Simulation summary

LuAu4 (I4/m), (101) surface, 10.5 Å film / BLYP / work function: 4.18 eV
Y₂Sb₄O₈BrCl (I4/mmm, tetragonal) / LDA / volume: 15.3 Å³ per atom